Calculated properties

intermetallic IrPdZn6 (space group Pmm2, orthorhombic); DFT (r2SCAN); absorption of a small sphere in water (400 to 700 nm): 19 μm²/μm³; absorption of a small sphere in water (700 to 1350 nm): 4.4 μm²/μm³
praseodymium aluminum silicide (PrAlSi2) (space group P-3m1, trigonal); DFT (r2SCAN); absorption of a small sphere in water (400 to 700 nm): 13 μm²/μm³; absorption of a small sphere in water (700 to 1350 nm): 5.9 μm²/μm³
BiCr2TiO8 (space group Cmmm); r²SCAN+U; absorption of a small sphere in water (400 to 700 nm): 6.2 μm²/μm³; absorption of a small sphere in water (700 to 1350 nm): 3.0 μm²/μm³
YNiCu2 (space group Cmcm); DFT (r2SCAN); absorption of a small sphere in water (400 to 700 nm): 18 μm²/μm³; absorption of a small sphere in water (700 to 1350 nm): 5.0 μm²/μm³
intermetallic ScZr2Ga2 (space group P4/mbm, tetragonal); DFT (r2SCAN); absorption of a small sphere in water (400 to 700 nm): 19 μm²/μm³; absorption of a small sphere in water (700 to 1350 nm): 5.4 μm²/μm³
Sn4SbTe2Se (space group P2/m, monoclinic); r²SCAN+rVV10; absorption of a small sphere in water (400 to 700 nm): 8.5 μm²/μm³; absorption of a small sphere in water (700 to 1350 nm): 2.0 μm²/μm³
intermetallic YSc2Ru (space group P4/mmm, tetragonal); DFT (r2SCAN); absorption of a small sphere in water (400 to 700 nm): 19 μm²/μm³; absorption of a small sphere in water (700 to 1350 nm): 5.8 μm²/μm³
intermetallic CaRuRh2Ga4 (space group R-3m, rhombohedral); DFT (r2SCAN); absorption of a small sphere in water (400 to 700 nm): 16 μm²/μm³; absorption of a small sphere in water (700 to 1350 nm): 5.1 μm²/μm³
magnesium palladium antimonide (MgPd3Sb) (space group P2/m, monoclinic); DFT (r2SCAN); absorption of a small sphere in water (400 to 700 nm): 20 μm²/μm³; absorption of a small sphere in water (700 to 1350 nm): 5.3 μm²/μm³
intermetallic Pd5GaAl2 (space group Pbam, orthorhombic); DFT (r2SCAN); absorption of a small sphere in water (400 to 700 nm): 21 μm²/μm³; absorption of a small sphere in water (700 to 1350 nm): 4.6 μm²/μm³
Y4CPS2 (space group P2/m, monoclinic); DFT (r2SCAN); absorption of a small sphere in water (400 to 700 nm): 12 μm²/μm³; absorption of a small sphere in water (700 to 1350 nm): 16 μm²/μm³
Ti2MoAu (space group P4/mmm); DFT (r2SCAN); absorption of a small sphere in water (400 to 700 nm): 10 μm²/μm³; absorption of a small sphere in water (700 to 1350 nm): 4.8 μm²/μm³
intermetallic Ti6Ir7Al16 (space group Fm-3m, cubic); DFT (r2SCAN); absorption of a small sphere in water (400 to 700 nm): 17 μm²/μm³; absorption of a small sphere in water (700 to 1350 nm): 5.0 μm²/μm³
Hf2AuZn16 (space group R3m); DFT (r2SCAN); absorption of a small sphere in water (400 to 700 nm): 9.8 μm²/μm³; absorption of a small sphere in water (700 to 1350 nm): 4.9 μm²/μm³
Ca3RhSi3 (space group Cmcm); DFT (r2SCAN); absorption of a small sphere in water (400 to 700 nm): 19 μm²/μm³; absorption of a small sphere in water (700 to 1350 nm): 5.4 μm²/μm³
rhodium boride (Rh4B3) (space group R-3m, rhombohedral); DFT (r2SCAN); absorption of a small sphere in water (400 to 700 nm): 14 μm²/μm³; absorption of a small sphere in water (700 to 1350 nm): 4.6 μm²/μm³
intermetallic ScMgAuAl (space group F-43m, cubic); DFT (r2SCAN); absorption of a small sphere in water (400 to 700 nm): 17 μm²/μm³; absorption of a small sphere in water (700 to 1350 nm): 6.2 μm²/μm³
intermetallic Sc3RhCu (space group Cmcm, orthorhombic); DFT (r2SCAN); absorption of a small sphere in water (400 to 700 nm): 24 μm²/μm³; absorption of a small sphere in water (700 to 1350 nm): 6.9 μm²/μm³
intermetallic Ca4PtAu (space group C2/c, monoclinic); DFT (r2SCAN); absorption of a small sphere in water (400 to 700 nm): 51 μm²/μm³; absorption of a small sphere in water (700 to 1350 nm): 5.8 μm²/μm³
intermetallic ScNiPdSn (space group F-43m, cubic); DFT (r2SCAN); absorption of a small sphere in water (400 to 700 nm): 17 μm²/μm³; absorption of a small sphere in water (700 to 1350 nm): 6.4 μm²/μm³
intermetallic Rh8Zn (space group I4/mmm, tetragonal); DFT (r2SCAN); absorption of a small sphere in water (400 to 700 nm): 8.1 μm²/μm³; absorption of a small sphere in water (700 to 1350 nm): 1.7 μm²/μm³
LaPd2Si2 (space group I4/mmm); DFT (r2SCAN); absorption of a small sphere in water (400 to 700 nm): 26 μm²/μm³; absorption of a small sphere in water (700 to 1350 nm): 6.7 μm²/μm³
lanthanum bismuth telluride (La10Bi3Te3) (space group P-62m, hexagonal); r²SCAN+rVV10; absorption of a small sphere in water (400 to 700 nm): 19 μm²/μm³; absorption of a small sphere in water (700 to 1350 nm): 8.6 μm²/μm³
C26H22N6S8 (space group P-1, triclinic); r²SCAN+rVV10; absorption of a small sphere in water (400 to 700 nm): 5.8 μm²/μm³; absorption of a small sphere in water (700 to 1350 nm): 2.8 μm²/μm³
cesium mercury iodide (Cs2HgI) (space group Cmcm, orthorhombic); r²SCAN+rVV10; absorption of a small sphere in water (400 to 700 nm): 7.6 μm²/μm³; absorption of a small sphere in water (700 to 1350 nm): 21 μm²/μm³
intermetallic Sr2In3Sn (space group Cm, monoclinic); DFT (r2SCAN); absorption of a small sphere in water (400 to 700 nm): 13 μm²/μm³; absorption of a small sphere in water (700 to 1350 nm): 4.9 μm²/μm³
TiNi2Cu (space group I4/mmm); DFT (r2SCAN); absorption of a small sphere in water (400 to 700 nm): 9.4 μm²/μm³; absorption of a small sphere in water (700 to 1350 nm): 3.2 μm²/μm³
MgAu6Ge (space group I4/mmm); DFT (r2SCAN); absorption of a small sphere in water (400 to 700 nm): 17 μm²/μm³; absorption of a small sphere in water (700 to 1350 nm): 3.5 μm²/μm³
intermetallic La2AuIn2 (space group C2/m, monoclinic); DFT (r2SCAN); absorption of a small sphere in water (400 to 700 nm): 20 μm²/μm³; absorption of a small sphere in water (700 to 1350 nm): 6.2 μm²/μm³
intermetallic V4Ru5Zn (space group P4/mmm, tetragonal); DFT (r2SCAN); absorption of a small sphere in water (400 to 700 nm): 6.6 μm²/μm³; absorption of a small sphere in water (700 to 1350 nm): 2.7 μm²/μm³
SrRh2Si2 (space group I4/mmm); DFT (r2SCAN); absorption of a small sphere in water (400 to 700 nm): 18 μm²/μm³; absorption of a small sphere in water (700 to 1350 nm): 7.0 μm²/μm³
barium silver zinc antimonide (Ba2AgZn3Sb4) (space group P-4m2, tetragonal); r²SCAN+rVV10; absorption of a small sphere in water (400 to 700 nm): 12 μm²/μm³; absorption of a small sphere in water (700 to 1350 nm): 7.7 μm²/μm³